Compound & Symmetry & System & Method & Remark & Result \\
\hline
Nb1 Te4 W1 & - & ultrathin sheet & PET-OMat-S (machine-learned potential) & - & mean 2D Young's modulus 47.91 N/m \\
CuCsClI & P4/mmm & - & PBEsol & - & volumetric mass density 3.853 g/cm3; average nearest-neighbor distance 2.941 Å; a-axis lattice constant 5.127 Å; c-axis length 5.883 Å; ⟨d⟩ from the Cu site to its 6 NNs 3.397 Å \\
PdSe (palladium selenide) & No. 225 & - & PBEsol & - & ΔH$_{f}$ -0.23 eV/atom \\
Fe-Pt-Ni compound FePtNi & No. 44 & - & PBE & - & volume per atom 13.0 Å³ per atom \\
In$_{3}$Au$_{3}$GaSb (indium gold gallium antimonide) & No. 160 & - & MACE-MPA-0 (machine-learned potential) & without LO-TO splitting & highest-frequency Γ mode without LO–TO splitting 132 cm^-1 \\
ordered Ca$_{0.5}$Sr$_{0.5}$HfO$_{3}$ & No. 123 & - & PBEsol & - & computed electronic band gap 3.72 eV \\
WCrB$_{8}$ (tungsten chromium boride) & No. 12 & +1.2% (001) biaxial strain & PBE & - & volume per atom 8.2 Å³ per atom \\
ordered In$_{0.5}$Ga$_{0.5}$As & No. 156 & (11$\bar{2}$0) in-plane biaxial strain of +3%, no out-of-plane cell relaxation & PBE & - & average nearest-neighbor distance 2.610 Å; shortest As–neighbor distance in the first coordination shell 2.567 Å; longest As bond length in the first coordination shell 2.750 Å \\